DFT results

strontium orthogermanate (Sr2GeO4) in P21/c by r2SCAN with independent particles and HSE06's gap, at 589 nm -> birefringence at 589 nm (if below the direct band gap) 0.025, real part of the refractive index at 589 nm (provided the direct gap exceeds the photon energy) 1.78
As2S5 in Fdd2 by Boltzmann equation in r2SCAN -> mean fractional phonon linewidth at T = 300 K from r²SCAN Boltzmann transport calculations 11.78 %
stannite Cu2ZnSiTe4 in I-42m by r2SCAN -> lattice thermal conductivity along the a axis at 300 K from the Boltzmann transport equation with r2SCAN 9.25 W/(m K), r2SCAN lattice thermal conductivity κL in the b direction at 300 K from the phonon Boltzmann equation 9.25 W/(m K), c-axis phonon thermal conductivity κph at T = 300 K (Boltzmann transport equation, r²SCAN meta-GGA) 7.32 W/(m K), MFP below which phonons contribute 50% of κ_lat at 300 K (r²SCAN, BTE) 143.9 nm, average LTC at 300 K excluding isotope scattering, from r2SCAN Boltzmann transport calculations 8.83 W/(m K), four-phonon contribution to the total scattering rate of heat-carrying phonons at 300 K (BTE, r2SCAN) 15.3 %
Ca3MgSe4 in P4/mmm by r2SCAN -> enthalpy of formation -2.07 eV/atom
GeSbZr in P4/nmm by PBEsol -> total magnetic moment per atom 0.00 μ_B/atom
As2CaRu2 in I4/mmm by r2SCAN -> enthalpy of formation -0.74 eV/atom
Sc4SiTe3 in P2/c by r2SCAN+rVV10 -> width of the photon-energy interval showing hyperbolic behaviour 0.00 eV, chroma in the L*a*b* color space 5, CIE 1976 lightness (L*) 67, a* (redness/greenness) -1, b* color value (+ yellow, − blue) 5, minimum principal-axis plasma energy ħω_p,min 2.30 eV
In3Te2 in R-3m by r2SCAN+rVV10 -> volume 30.1 Å3/atom
N3Sc2Ti2 in C2/m by r2SCAN, for the best-conducting or the mean polarisation (remark: above a zero of ε1 at 1.63 eV that is too damped to count) -> energy ħω_pl of the lowest plasma resonance (highest-conductivity or mean polarisation) 13.57 eV
Cr2O8SbSc in Cm by r2SCAN+U with the gap of HSE06, with independent particles -> extinction coefficient κ of the film at a wavelength of 365 nm 0.33, film n at 365 nm 2.43
Cu2GaAlS4 in I-4 by r2SCAN -> lattice thermal conductivity along the a axis at 300 K from the Boltzmann transport equation with r2SCAN 8.31 W/(m K), r2SCAN lattice thermal conductivity κL in the b direction at 300 K from the phonon Boltzmann equation 8.31 W/(m K), c-axis phonon thermal conductivity κph at T = 300 K (Boltzmann transport equation, r²SCAN meta-GGA) 7.88 W/(m K), MFP below which phonons contribute 50% of κ_lat at 300 K (r²SCAN, BTE) 285.5 nm, average LTC at 300 K excluding isotope scattering, from r2SCAN Boltzmann transport calculations 8.20 W/(m K), four-phonon contribution to the total scattering rate of heat-carrying phonons at 300 K (BTE, r2SCAN) 13.0 %
1T-GeS2 in P-3m1 by TASK -> calculated min. direct gap minus Eg (TASK mGGA) 0.56 eV